First-principles data

r²SCAN gives vacancy-mediated migration of Au in W$_2$C in P$\bar{3}$1m (W sublattice, paired with V_W, rich limits at the elemental references or the onset of spontaneous vacancy formation, other compounds not considered) (remark: this method missed its lab check; diffusion in real samples may be far faster) an E$_a$ for diffusion, equilibrium c$_v$, W-rich of 4.10 eV and an E$_a$ for diffusion, equilibrium c$_v$, C-rich of 4.06 eV.

r²SCAN predicts that vacancy-mediated migration of Pt in ZrSi$_2$ in Cmcm (substitutional on the Si site, bound to V_Si, lattice parameters c < a < b, chemical-potential bounds set by elemental phases or spontaneous vacancies, no competing compounds) (remark: this method missed its lab check; diffusion in real samples may be far faster) has an E$_a$ for diffusion, equilibrium c$_v$, Zr-rich of 1.94 eV and an E$_a$ for diffusion, equilibrium c$_v$, Si-rich of 2.73 eV.

r²SCAN gives vacancy-mediated migration of vanadium in TiSi in Pnma (substituting for Ti, with an Ti vacancy partner, cell setting b < c < a, rich conditions bounded by the elemental phases or by spontaneous vacancy formation, other compounds neglected) (remark: this method missed its lab check; diffusion in real samples may be far faster) an E$_a$ for diffusion, equilibrium c$_v$, Ti-rich of 6.59 eV and an E$_a$ for diffusion, equilibrium c$_v$, Si-rich of 4.98 eV.

optB86b-vdW on r2SCAN geometries gives Au migration by the vacancy mechanism in ZrC in Fm-3m (on C's site, paired with a vacancy of C, rich limits set by the pure elements or spontaneous vacancies, ignoring other compounds) (remark: the same calculation in r2SCAN missed its lab check; diffusion in real samples may be far faster) an E$_a$ for diffusion, equilibrium c$_v$, Zr-rich of 3.35 eV and an E$_a$ for diffusion, equilibrium c$_v$, C-rich of 4.54 eV.

r²SCAN predicts that vacancy-mediated migration of Sc in Re in P6$_3$/mmc (on the Re sublattice, in a pair with one Re vacancy) (remark: this method missed its lab check on differences between solutes) has an activation energy of diffusion with equilibrium vacancies of 4.36 eV and a diffusion activation energy at constant vacancy concentration of 1.10 eV.

RPBE on r2SCAN geometries gives vacancy-mediated migration of Be in NbN in P$\bar{6}$m2 (Nb sublattice, paired with V_Nb, rich limits at the elemental references or the onset of spontaneous vacancy formation, other compounds not considered) (remark: the same calculation in r2SCAN missed its lab check; diffusion in real samples may be far faster) an E$_a$ for diffusion, equilibrium c$_v$, Nb-rich of 4.39 eV and an E$_a$ for diffusion, equilibrium c$_v$, N-rich of 2.48 eV.

r²SCAN predicts that vacancy-mediated migration of Si in RuTi in Pm$\bar{3}$m (Ti sublattice, paired with V_Ti, rich limits at the elemental references or the onset of spontaneous vacancy formation, other compounds not considered) (remark: this method missed its lab check; an upper bound; diffusion in real samples may be far faster) has an E$_a$ for diffusion, equilibrium c$_v$, Ru-rich of 4.89 eV and an E$_a$ for diffusion, equilibrium c$_v$, Ti-rich of 6.59 eV.

optB86b-vdW on r2SCAN geometries gives vacancy-mediated migration of Fe in Nb$_4$N$_3$ in I4/mmm (Nb sublattice, paired with V_Nb, rich limits at the elemental references or the onset of spontaneous vacancy formation, other compounds not considered) (remark: the same calculation in r2SCAN missed its lab check; diffusion in real samples may be far faster) an E$_a$ for diffusion, equilibrium c$_v$, Nb-rich of 5.12 eV and an E$_a$ for diffusion, equilibrium c$_v$, N-rich of 3.11 eV.

PBEsol on r2SCAN geometries predicts that vacancy-mediated migration of Sb in V$_2$AlC in P6$_3$/mmc (on the Al sublattice, in a pair with one Al vacancy) (remark: the same calculation in r2SCAN missed its lab check; diffusion in real samples may be far faster) has a diffusion activation energy at the equilibrium vacancy concentration, bulk Al reference of 3.30 eV.

PBEsol on r2SCAN geometries gives vacancy-mediated migration of Ga in Ti$_3$SiC$_2$ in P6$_3$/mmc (on the Si sublattice, in a pair with one Si vacancy) (remark: the same calculation in r2SCAN missed its lab check; diffusion in real samples may be far faster) a diffusion activation energy at the equilibrium vacancy concentration, bulk Si reference of 3.39 eV.

r²SCAN predicts that Cu migration by the vacancy mechanism in RhSi in Pnma (on Si's site, paired with a vacancy of Si, axes b < a < c, rich limits set by the pure elements or spontaneous vacancies, ignoring other compounds) (remark: this method missed its lab check; diffusion in real samples may be far faster) has an E$_a$ for diffusion, equilibrium c$_v$, Rh-rich of 1.70 eV and an E$_a$ for diffusion, equilibrium c$_v$, Si-rich of 3.40 eV.

RPBE on r2SCAN geometries predicts that vacancy-mediated migration of Ca in RuSi in Pm$\bar{3}$m (Si sublattice, paired with V_Si, rich limits at the elemental references or the onset of spontaneous vacancy formation, other compounds not considered) (remark: the same calculation in r2SCAN missed its lab check; may not be converged with the cell's size; diffusion in real samples may be far faster) has an E$_a$ for diffusion, equilibrium c$_v$, Ru-rich of 2.32 eV and an E$_a$ for diffusion, equilibrium c$_v$, Si-rich of 2.79 eV.

optB86b-vdW on r2SCAN geometries predicts that vacancy-mediated migration of Au in TaN in P$\bar{6}$m2 (N sublattice, paired with V_N, rich limits at the elemental references or the onset of spontaneous vacancy formation, other compounds not considered) (remark: the same calculation in r2SCAN missed its lab check; may not be converged with the cell's size; diffusion in real samples may be far faster) has an E$_a$ for diffusion, equilibrium c$_v$, Ta-rich of 5.31 eV and an E$_a$ for diffusion, equilibrium c$_v$, N-rich of 7.98 eV.

r²SCAN gives vacancy-mediated migration of Ge in HfC in Fm$\bar{3}$m (Hf sublattice, paired with V_Hf, rich limits at the elemental references or the onset of spontaneous vacancy formation, other compounds not considered) (remark: this method missed its lab check; diffusion in real samples may be far faster) an E$_a$ for diffusion, equilibrium c$_v$, Hf-rich of 11.32 eV and an E$_a$ for diffusion, equilibrium c$_v$, C-rich of 9.87 eV.

optB86b-vdW on r2SCAN geometries gives vacancy-mediated migration of Si in ScAl in Pm$\bar{3}$m (Si_Sc + V_Sc start, lowest-energy pair with Si on the Al site, rich limits from the elemental phases or spontaneous vacancy formation, competing phases ignored) (remark: the same calculation in r2SCAN missed its lab check; the whole cell distorts, so it may depend on the cell's size; may not be converged with the cell's size; diffusion in real samples may be far faster) an E$_a$ for diffusion, equilibrium c$_v$, Sc-rich of 1.94 eV and an E$_a$ for diffusion, equilibrium c$_v$, Al-rich of 0.99 eV.

optB86b-vdW on r2SCAN geometries gives vacancy-mediated migration of Na in Au in Fm$\bar{3}$m (on the Au sublattice, in a pair with one Au vacancy) (remark: the same calculation in r2SCAN missed its lab check on differences between solutes) an activation energy of diffusion with equilibrium vacancies of 1.12 eV and a diffusion activation energy at constant vacancy concentration of 0.51 eV.

PBEsol on r2SCAN geometries predicts that vacancy-mediated migration of Pd in MoC in P$\bar{6}$m2 (C sublattice, paired with V_C, rich limits at the elemental references or the onset of spontaneous vacancy formation, other compounds not considered) (remark: the same calculation in r2SCAN missed its lab check; an upper bound; diffusion in real samples may be far faster) has an E$_a$ for diffusion, equilibrium c$_v$, Mo-rich of 3.76 eV and an E$_a$ for diffusion, equilibrium c$_v$, C-rich of 4.21 eV.

PBEsol on r2SCAN geometries predicts that vacancy-mediated migration of Fe in Ni$_2$Al$_3$ in P$\bar{3}$m1 (Al sublattice, paired with V_Al, rich limits at the elemental references or the onset of spontaneous vacancy formation, other compounds not considered) (remark: the same calculation in r2SCAN missed its lab check; diffusion in real samples may be far faster) has an E$_a$ for diffusion, equilibrium c$_v$, Ni-rich of 2.98 eV and an E$_a$ for diffusion, equilibrium c$_v$, Al-rich of 4.01 eV.

RPBE on r2SCAN geometries predicts that vacancy-mediated migration of Au in Ru$_2$Al$_3$ in I4/mmm (Ru sublattice, paired with V_Ru, rich limits at the elemental references or the onset of spontaneous vacancy formation, other compounds not considered) (remark: the same calculation in r2SCAN missed its lab check; an upper bound; diffusion in real samples may be far faster) has an E$_a$ for diffusion, equilibrium c$_v$, Ru-rich of 5.23 eV and an E$_a$ for diffusion, equilibrium c$_v$, Al-rich of 3.55 eV.

RPBE on r2SCAN geometries predicts that vacancy-mediated migration of Mn in Zr in P6$_3$/mmc (on the Zr sublattice, in a pair with one Zr vacancy) (remark: the same calculation in r2SCAN missed its lab check on differences between solutes) has an activation energy of diffusion with equilibrium vacancies of 2.91 eV and a diffusion activation energy at constant vacancy concentration of 0.86 eV.

PBEsol on r2SCAN geometries predicts that vacancy-mediated migration of Ca in Ti$_2$N in P4$_2$/mnm (Ti sublattice, paired with V_Ti, rich limits at the elemental references or the onset of spontaneous vacancy formation, other compounds not considered) (remark: the same calculation in r2SCAN missed its lab check; diffusion in real samples may be far faster) has an E$_a$ for diffusion, equilibrium c$_v$, Ti-rich of 6.16 eV and an E$_a$ for diffusion, equilibrium c$_v$, N-rich of 3.95 eV.

RPBE on r2SCAN geometries predicts that vacancy-mediated migration of Zr in MoSi$_2$ in I4/mmm (Mo sublattice, paired with V_Mo, rich limits at the elemental references or the onset of spontaneous vacancy formation, other compounds not considered) (remark: the same calculation in r2SCAN missed its lab check; may not be converged with the cell's size; an upper bound; diffusion in real samples may be far faster) has an E$_a$ for diffusion, equilibrium c$_v$, Mo-rich of 9.13 eV and an E$_a$ for diffusion, equilibrium c$_v$, Si-rich of 7.75 eV.

r²SCAN gives vacancy-mediated migration of La in TiSi$_2$ in Cmcm (replacing silicon, paired with a silicon vacancy, axes a < c < b, rich limits from the pure elements or spontaneous vacancy formation, competing compounds not considered) (remark: this method missed its lab check; diffusion in real samples may be far faster) an E$_a$ for diffusion, equilibrium c$_v$, Ti-rich of -0.24 eV and an E$_a$ for diffusion, equilibrium c$_v$, Si-rich of 0.47 eV.